{"compound": "VFe2Se3", "space_group": "P21/m, #11", "method": "r2SCAN+rVV10", "maximum integrated spin magnetization within an atomic sphere [Bohr magnetons]": 3.05}
{"compound": "FeNiMg14O16", "space_group": "Pmmm, #47", "method": "r2SCAN+U", "maximum integrated spin magnetization within an atomic sphere [Bohr magnetons]": 3.41}
{"compound": "Mn17ZrY", "space_group": "P1, #1", "method": "DFT (r2SCAN)", "maximum integrated spin magnetization within an atomic sphere [Bohr magnetons]": 3.77}
{"compound": "FeAt2", "space_group": "Ibam", "method": "r2SCAN+rVV10", "maximum integrated spin magnetization within an atomic sphere [Bohr magnetons]": 3.41}
{"compound": "NpBe13", "space_group": "Fm-3c", "method": "DFT (r2SCAN)", "maximum integrated spin magnetization within an atomic sphere [Bohr magnetons]": 3.54, "lab value": "ordered moment 1.16 μB (NaZn13 type, for Np, first of two moments, noncollinear, neutron diffraction)"}
{"compound": "Cs3Sc2NpTe6", "space_group": "C2/m", "method": "r2SCAN+rVV10", "maximum integrated spin magnetization within an atomic sphere [Bohr magnetons]": 3.83}
{"compound": "Mn4HgS8", "space_group": "P-1, #2", "method": "r2SCAN+rVV10", "maximum integrated spin magnetization within an atomic sphere [Bohr magnetons]": 3.45}
{"compound": "TiCuIn", "space_group": "P63/mmc", "method": "DFT (r2SCAN)", "maximum integrated spin magnetization within an atomic sphere [Bohr magnetons]": 0.73, "E(best non-AM order) − E(best AM order) [meV per magnetic atom]": -29}
{"compound": "V6CuAl5", "space_group": "Immm", "method": "DFT (r2SCAN)", "maximum integrated spin magnetization within an atomic sphere [Bohr magnetons]": 1.70}
{"compound": "VFeMg6O8", "space_group": "Cmmm, #65", "method": "r2SCAN+U", "maximum integrated spin magnetization within an atomic sphere [Bohr magnetons]": 3.43}
{"compound": "filled skutterudite Fe4CaSb12", "method": "DFT (r2SCAN)", "maximum integrated spin magnetization within an atomic sphere [Bohr magnetons]": 1.45, "E(best non-AM order) − E(best AM order) [meV per magnetic atom]": -20}
{"compound": "IrLi8O6", "space_group": "R-3, #148", "method": "DFT (r2SCAN)", "maximum integrated spin magnetization within an atomic sphere [Bohr magnetons]": 0.50}
{"compound": "FeC6O2N6H8", "space_group": "C2/m, #12", "method": "r2SCAN+rVV10", "maximum integrated spin magnetization within an atomic sphere [Bohr magnetons]": 3.47}
{"compound": "MnCrAs", "space_group": "P4/nmm, #129", "method": "DFT (r2SCAN)", "maximum integrated spin magnetization within an atomic sphere [Bohr magnetons]": 4.00, "lab value": "ordered moment 3.14 μB (Cu2Sb type, for Mn, M(II) site, mainly Mn)"}
{"compound": "Ca3Fe4V6O24", "space_group": "P-1", "method": "r2SCAN+U", "maximum integrated spin magnetization within an atomic sphere [Bohr magnetons]": 3.98}
{"compound": "FeRh5", "space_group": "Cmmm", "method": "DFT (r2SCAN)", "maximum integrated spin magnetization within an atomic sphere [Bohr magnetons]": 3.32}